Simulation summary

Crystal, Symmetry, Case, Method, Density of states N(E) averaged over approximately EF ± 0.2 eV [states/eV per atom]
Cu3AsSe4, P-43m, at 1 GPa, HSE06, 0.145